formula & system & functional & remark & core-level Ta 4f7/2 binding-energy shift (relative to the substrate's own line) [eV] \\
\hline
clean c-TaN(100) with a distorted structure & surface Ta atom (bonded to 5 N, and to N of the adsorbate; 0.5 Å below the adsorbate-free surface's top heavy atom; one of 2 alike) beside intact adsorbed Sn(NMe2)4, coverage 0.65 × 10¹⁴ cm⁻² & PBEsol ΔSCF on r2SCAN+rVV10 geometries & its lab check passed, but had no case like this; the thin slab distorts; the surface is metastable, as it has a lower form; the slab is probably too thin, so it may be 0.4 eV off; at best metastable, as a reacted form is lower & -0.18 \\